formula	space group	system	functional	remark	binding energy of interstitial O to the vacancy (positive if they attract, without zero-point energy) [eV]	binding energy of interstitial O to the vacancy (positive if they attract, with zero-point energy from r2SCAN) [eV]
zirconium disilicide	No. 63	O at a vacancy trap on the Si sublattice, energetically most favorable Si site, O adjacent to 1 Si and 2 Zr	PBEsol on rescaled r2SCAN geometries	not checked against measurements	1.27	1.29
titanium aluminum nitride (Ti<sub>2</sub>AlN)	No. 194	O at a vacancy trap on the Al sublattice, O coordinated by 3 Ti	RPBE on rescaled r2SCAN geometries	not checked against measurements	0.75	0.76